Simulation summary

compound; symmetry; system; theory; surface energy [J/m^2]
Cu₁₂FeAl₃S₁₆; I-43m; (111) facet; r2SCAN meta-GGA; 0.62
BaMgPt₂O₆; Cmcm; (001) facet; r2SCAN meta-GGA; 0.84
SrTl₄Te; Cmcm; (010) facet; DFT (PBEsol); 0.13
ZnGa2Te4; I-42m; (102) surface; r2SCAN meta-GGA; 0.36